DFT results

- PbCdI4 (space group P2/m, No. 10), freestanding sheet, 2-layer-thick film: HSE06 theoretical minimum direct band gap 3.317 eV